crystal; case; theory; remark; result
V_O–H complex near the a-SiO2/a-InGaZnO4 interface, model 2; a-InGaZnO4 side of interface 2, d = 3.4 Å; HISS; "one site in one model; a metastable level in HSE06; the glass itself may hold the carrier; the passivant doesn't stay bonded at the defect; includes a wider rearrangement of the stack; its depth differs with its charge; the same calculation in HSE06 missed its lab check"; transition level above valence band of amorphous InGaZnO4 (+3/+2) 3.13 eV
a Ga vacancy with added H near the interface of amorphous Al2O3 on amorphous InGaZnO4; 2.2 Å into the amorphous InGaZnO4 from interface 1; HISS; "one site in one model; the passivant doesn't stay bonded at the defect; includes a wider rearrangement of the stack; an unsure charge correction; its depth differs with its charge; the same calculation in HSE06 missed its lab check"; "transition level above valence band of amorphous InGaZnO4 (+4/+2) 1.61 eV; transition level above valence band of amorphous InGaZnO4 (0/-2) 2.35 eV"